Computed values

| Compound | Space group | System | Functional | Remark | Result |
|---|---|---|---|---|---|
| o-HfO2 | Pca21, orthorhombic | N at the O position adjacent to N at the O position (NO–NO), charge +1, spin 1/2, on the O site with 3 Hf at a mean 2.10 Å and the O site with 3 Hf at a mean 2.10 Å, about C1 symmetry, nucleus: N with 1 N at 1.37 Å and 2 Hf at 2.05 to 2.16 Å, part of the defect and with the most spin | DD-PBE0 on HSE06 geometries | the electron may be partly the host's own | isotropic ¹⁴N hyperfine coupling a 19.2 MHz; axial ¹⁴N hyperfine coupling b (A∥ = a + 2b) 28.4 MHz; quadrupole coupling eQVzz/h of ¹⁴N -4.54 MHz; net spin on the atom (in its Voronoi cell) 0.562 electrons |
| shorted metal-ferroelectric-metal structure of Pca2_1 Hf0.5Zr0.5O2(001) with Ti-terminated TiN(111) as top and bottom electrodes | - | 8 cation planes thick, ordered alloy, rock-salt TiN strained to fit the film, abrupt single-domain model, polarization counted from cubic fluorite, with Hf in place of all the outermost cations at its top interface, polarized toward the top interface, at the interface that the polarization points away from | r2SCAN+rVV10 | not checked against measurements | areal density of contacts from the film's Hf to the electrode's Ti 12.6 per nm²; shortest length of contacts from the film's Hf to the electrode's Ti 2.94 Å; mean length of contacts from the film's Hf to the electrode's Ti 3.40 Å |